OFR2 gives Sc2Sb2Se3Te3 [Imm2] a N(E) within ~0.2 eV of EF of 0.505 states/eV per atom.
r2SCAN predicts that tetragonal EuPdRuGe2 [I-4m2] (remark: doubtful: the average over energy may be far from the value at the Fermi level itself, and can even change the other way) has a N(E) within ~0.2 eV of EF of 0.733 states/eV per atom and a spin polarization ratio near the Fermi energy of 54.70 %.